First-principles data

[SG4] AgGeSiAs2P (P1): atomic volume = 22 Å^3/atom
[PET-OMAD-S (machine-learned potential)] nickel palladium oxide (NiPdO2) (I4122): shear modulus (VRH average) = 44.41 GPa, Young's modulus (Voigt–Reuss–Hill average) = 123.2 GPa, maximum phonon frequency at Γ (simulation cell) = 633.7 cm^-1, formation energy referenced to the P42/mmc phases of PdO and NiO = 25.16 meV per atom, Poisson's ratio (Hill) = 0.388, longitudinal wave speed c_L in a polycrystal = 5.685 km/s
[PET-OMAD-S (machine-learned potential)] scandium gallium aluminum nitride (ScGaAlN3) (I4mm), under 4 GPa pressure: atomic volume = 10 Å^3/atom
[HSE06] wurtzite cadmium(II) oxide (remark: doubtful: it includes the strain energy of another functional's geometry): energy difference ΔE with respect to the zincblende phase = -14.89 meV per atom
[LDA] indium tin iodide (In2SnI4) (C2/m) (remark: doubtful: it includes the strain energy of another functional's geometry): formation enthalpy = -0.7 eV/atom
[HSEsol] intermetallic SrNi2In2 (I4/mmm) (remark: without LO-TO splitting): ω_max(Γ) = 191 cm^-1
[r2SCAN] ordered SrS0.5Se0.5 (R-3m): shear modulus (VRH average) = 32.37 GPa, Young's modulus (Voigt–Reuss–Hill average) = 79.41 GPa, C11 = 89.08 GPa, C12 = 24.55 GPa, C13 = 31.60 GPa
[PBEsol] intermetallic Pd3Zn (P-6m2), constrained to the Cu3Zn lattice: resistivity–mean free path product in the basal plane = 5.309 10⁻¹⁶ Ω m², ρ × λ parallel to the c axis = 11.85 10⁻¹⁶ Ω m²
[rVV10] TiPtSSe3 (P3m1): lowest ω_opt(Γ) (< 0 if imaginary) = 30.97 cm^-1
[PBEsol] ordered Mg0.4Cd0.4Hg0.2Te (Imm2), -0.8% biaxial strain parallel to (100): strain energy per atom = 0.822 meV per atom, average in-plane stress (tensile positive) = -0.485 GPa
[HSE06] ordered PtAl0.25Ga0.75 (Im-3m): density of states within about 0.4 eV of the Fermi energy = 0.307 states/eV per atom, maximum phonon frequency at Γ (simulation cell) = 226.3 cm^-1
[HSEsol] MgWCl6 (R-3) (remark: doubtful: the run may have ended in a false, metastable or unconverged electronic or spin state): density of states within about 0.2 eV of the Fermi energy = 0.837 states/eV per atom